We ran PET-MAD-S 1.6+D3(BJ) (machine-learned potential) on Bi₈Te₉ (bismuth telluride) in R-3m, no. 166 (under uniaxial strain of +0.75% in the [11-20] direction) and found that its energy relative to the unstrained cell is 0.213 meV/atom and its uniaxial stress, positive in tension is 0.255 GPa.
We ran PET-OMAD-S (machine-learned potential) on LiPd intermetallic in P-6m2, no. 187 (+3% biaxial strain in (10-10), no Poisson relaxation) and found that its energy relative to the unstrained cell is 14.10 meV/atom and its mean in-plane stress, positive in tension is 5.188 GPa.
When GaAl₂Sb₃ (gallium aluminum antimonide) in P3m1, no. 156 ((10-10)-plane biaxial strain: +1.6%) is calculated with GGA-PBEsol, the energy relative to the unstrained cell is 4.725 meV/atom and the mean in-plane stress, positive in tension is 1.629 GPa.
When layered hexagonal AlN ((10-10)-plane biaxial strain: +0.75%) is calculated with GGA-PBE, the energy relative to the unstrained cell is 1.049 meV/atom and the mean in-plane stress, positive in tension is 2.243 GPa.
We ran PET-OMAD-S (machine-learned potential) on AgZn3 in P-6m2 (+3.6% biaxial strain in the (0001) plane) and found that its energy relative to the unstrained cell is 15.91 meV/atom and its mean in-plane stress, positive in tension is 4.581 GPa.
When Ni in Fm-3m (-2.25% uniaxial strain along [110]) is calculated with PET-OMat-S (machine-learned potential), the energy relative to the unstrained cell is 4.902 meV/atom and the uniaxial stress, positive in tension is -6.776 GPa.
When CoNi4Si10 in R-3m (-1.5% uniaxial strain along [0001]) is calculated with GFN1-xTB (tight binding), the energy relative to the unstrained cell is 0.780 meV/atom and the uniaxial stress, positive in tension is -1.333 GPa.
When Ge3Si in P63mc (+4.5% shear strain between [0001] and [1-100]) is calculated with PET-MAD-S 1.6 (machine-learned potential), the energy relative to the unstrained cell is 4.919 meV/atom and the shear stress is 1.645 GPa.
We ran HSE06 hybrid DFT on Ba2ZrTiO6 in P4/mmm (-2.4% biaxial strain in the (001) plane) (remark: doubtful: it includes the strain energy of another functional's geometry) and found that its energy relative to the unstrained cell is 24.96 meV/atom.
We ran PET-OMat-S (machine-learned potential) on Mo₂Fe intermetallic in Fmmm, no. 69 (under uniaxial strain of +2% in the [001] direction) and found that its energy relative to the unstrained cell is 3.087 meV/atom and its uniaxial stress, positive in tension is 3.525 GPa.
We ran PET-OMat-S (machine-learned potential) on CoLi₂GeO₄ in P2/m, no. 10 (under uniaxial strain of +1% in the [010] direction) and found that its energy relative to the unstrained cell is 0.676 meV/atom and its uniaxial stress, positive in tension is 2.338 GPa.
We ran PET-OMAD-S (machine-learned potential) on InAlGaB₅N₈ in Pm, no. 6 ((001)-plane biaxial strain: -0.75%) and found that its energy relative to the unstrained cell is 1.018 meV/atom and its mean in-plane stress, positive in tension is -2.604 GPa.
We ran PET-MAD-S 1.6 (machine-learned potential) on ordered ZnS₀.₆Se₀.₄ in R3m, no. 160 (under uniaxial strain of +1% in the [1-100] direction) and found that its energy relative to the unstrained cell is 0.558 meV/atom and its uniaxial stress, positive in tension is 0.872 GPa.
When Fe in I4/mmm, no. 139 ((001)-plane biaxial strain: -0.5%) is calculated with MACE-MPA-0 (machine-learned potential) (remark: doubtful), the energy relative to the unstrained cell is 0.198 meV/atom and the mean in-plane stress, positive in tension is -0.625 GPa.
When TlZr₂C MAX phase ((11-20)-plane biaxial strain: +3%) is calculated with PET-OMAD-S (machine-learned potential), the energy relative to the unstrained cell is 22.49 meV/atom and the mean in-plane stress, positive in tension is 6.363 GPa.
When Co2Ni3Si10 in R-3m (-1.6% biaxial strain in the (0001) plane) is calculated with GFN1-xTB (tight binding) (remark: doubtful: it relaxed to a cell whose proportions differ from the given one's by over 8%), the energy relative to the unstrained cell is -4.519 meV/atom and the mean in-plane stress, positive in tension is 1.762 GPa.
When In₃PAs₂ in I-4m2, no. 119 ((001)-plane biaxial strain: -1.5%) is calculated with GGA-PBEsol, the energy relative to the unstrained cell is 3.096 meV/atom and the mean in-plane stress, positive in tension is -1.224 GPa.
We ran PBE+D3(BJ) on ordered W₀.₂₅Mo₀.₇₅S₂ in Pmm2, no. 25 ((010)-plane biaxial strain: +3%) and found that its energy relative to the unstrained cell is 25.72 meV/atom and its mean in-plane stress, positive in tension is 7.754 GPa.
We ran MACE-MPA-0 (machine-learned potential) on TiSiO₄ in P2, no. 3 ((001)-plane biaxial strain: +2.4%) and found that its energy relative to the unstrained cell is 2.548 meV/atom and its mean in-plane stress, positive in tension is 1.130 GPa.
We ran GGA-PBEsol on AlGaV₂Se₈ (aluminum gallium vanadium selenide) in C2, no. 5 ((001)-plane biaxial strain: +1.5%) and found that its energy relative to the unstrained cell is 1.613 meV/atom and its mean in-plane stress, positive in tension is 0.670 GPa.
When TmLa intermetallic in P-6m2, no. 187 (+3.38% shear deformation between [1-100] and [11-20]) is calculated with MACE-MPA-0 (machine-learned potential), the energy relative to the unstrained cell is 1.496 meV/atom and the shear stress is 0.420 GPa.
We ran MACE-MPA-0 (machine-learned potential) on NaFeF₃ (sodium iron fluoride) in Cmcm, no. 63 (+1.5% biaxial strain in (010), no Poisson relaxation) and found that its energy relative to the unstrained cell is 2.235 meV/atom and its mean in-plane stress, positive in tension is 1.819 GPa.
We ran GGA-PBEsol on In3GaN4 in P3m1 (+3.6% biaxial strain in the (10-10) plane) and found that its energy relative to the unstrained cell is 27.86 meV/atom and its mean in-plane stress, positive in tension is 8.480 GPa.
We ran PBE+D3(BJ) on MoWS₂Te₂ in P-6m2, no. 187 (under uniaxial strain of +1% in the [0001] direction) and found that its energy relative to the unstrained cell is 0.339 meV/atom and its uniaxial stress, positive in tension is 0.640 GPa.
When Ti₄CN₃ in Pm-3m, no. 221 (under uniaxial strain of -0.5% in the [110] direction) is calculated with PET-OMat-S (machine-learned potential), the energy relative to the unstrained cell is 0.318 meV/atom and the uniaxial stress, positive in tension is -2.094 GPa.
When W₃MnCo₄P₄ (tungsten manganese cobalt phosphide) in Pm, no. 6 ((010)-plane biaxial strain: +0.8%) is calculated with MACE-MPA-0 (machine-learned potential), the energy relative to the unstrained cell is 1.509 meV/atom and the mean in-plane stress, positive in tension is 2.509 GPa.
We ran MACE-MPA-0 (machine-learned potential) on TlTaO₄ (thallium tantalum oxide) in Cmc2₁, no. 36 ((001)-plane biaxial strain: +0.8%) and found that its energy relative to the unstrained cell is 1.265 meV/atom and its mean in-plane stress, positive in tension is 1.746 GPa.
We ran r2SCAN meta-GGA on Mg₄Ag₃Au intermetallic in Im-3m, no. 229 (-2.25% biaxial strain in (001), no Poisson relaxation) (remark: doubtful: the k-mesh, or the interpolation on it, may be too coarse) and found that its energy relative to the unstrained cell is 10.54 meV/atom.
When ordered Si₀.₅Ge₀.₅ in R3m, no. 160 ((11-20)-plane biaxial strain: +0.5%) is calculated with GFN1-xTB (tight binding), the energy relative to the unstrained cell is 0.536 meV/atom and the mean in-plane stress, positive in tension is 0.737 GPa.
When HfGe2TiO8 in C2/m (+2% biaxial strain in the (010) plane, other dimensions held) is calculated with PET-OMat-S (machine-learned potential), the energy relative to the unstrained cell is 10.49 meV/atom and the mean in-plane stress, positive in tension is 7.322 GPa.
When YbMn₂SbBi in P3m1, no. 156 (under uniaxial strain of -0.8% in the [0001] direction) is calculated with MACE-MPA-0 (machine-learned potential), the energy relative to the unstrained cell is 0.213 meV/atom and the uniaxial stress, positive in tension is -0.323 GPa.
We ran GFN1-xTB (tight binding) on Ga2InN3 in P-3m1 (+2% uniaxial strain along [11-20]) and found that its energy relative to the unstrained cell is 2.289 meV/atom and its uniaxial stress, positive in tension is 3.032 GPa.